Calculated properties

1. a free-standing (110) film of 8 cation layers cut from polar orthorhombic (Pca21) Hf0.5Zr0.5O2, polar axis c, Hf and Zr in alternate planes, with 3 × (O replaced by NH) on each face per 37 Å² cell: HSE06 on r2SCAN+rVV10 geometries (remark: not checked against measurements; sensitive to the arrangement of H; the k-mesh can miss a band edge) mean electron affinity χ of the two faces, referenced to the bulk conduction band minimum 1.14 eV
2. a free-standing (101) film of 5 cation layers cut from tetragonal (P42/nmc) ZrO2, indexed on a 3.6 × 3.6 × 5.2 Å cell, with 5 H2O taken up on each face per 45 Å² cell: one-shot HSE06 on r2SCAN+rVV10 orbitals and geometries (remark: not checked against measurements; some molecules are loosely bound and turn easily; sensitive to the arrangement of H; the k-mesh can miss a band edge) electron affinity (E_vac − bulk EC), higher-E_vac face 1.51 eV, Eea relative to the bulk conduction-band edge (face with the lower vacuum energy) 0.30 eV
3. substrate-free HfO2 film 8 cation layers thick, cut parallel to the (210) plane of the antipolar Pbca crystal, clean slab, indexed to a 10.0 × 5.2 × 5.0 Å bulk cell: r2SCAN+rVV10 (remark: not checked against measurements; the k-mesh can miss a band edge) mean electron affinity χ of the two faces, referenced to the bulk conduction band minimum 1.47 eV